DFT results

formula  symmetry  case  functional  remark  RPBE-calculated adsorption energy E_ads for CO [eV]
In2 N1 Sc2  R-3m  (0001)-oriented surface  RPBE  -  -0.01
Gd1 Ir1 Sb1  Pnma  (100)-oriented surface, slab: large  RPBE  -  -1.615
Mo15 Se19  R-3c  (10-14)-oriented surface  RPBE  -  -1.16
As1 Cd1 Rh6 Si3  P-6m2  (10-11)-oriented surface  RPBE  -  -1.84
marcasite-type ruthenium dinitride  -  (101)-oriented surface  RPBE  -  -1.396
Mg4 Pd2 Pr1  P42/mnm  -  RPBE  −0.83 eV on another face  -1.033
Ni3 Si1 Y3  Cmcm  (010)-oriented surface  RPBE  -  -1.66
As4 Be1 Ge2 Zn1  I-42m  (102)-oriented surface  RPBE  -  -0.58
Mo2 Ta1 Ti2  R-3m  (11-20)-oriented surface  RPBE  -  -2.105
Zr5CuPb3  P63/mcm  (10-10) surface  RPBE  -  -2.097
SnMo6S8 Chevrel phase  -  (10-11)-oriented surface  RPBE  -  -1.01
Sr2AuP  R-3m  (0001) surface  RPBE  relaxed again to a c axis 7% longer than its try's  -0.18